formula & symmetry & system & functional & remark & result \\
\hline
NaAg3O2 & Ibam & - & r²SCAN & - & heat of formation -0.58 eV per atom \\
Cu2InAlSe4 & I-4 & (121) surface & r²SCAN & may be polar & γ_surf 0.57 J/m2 \\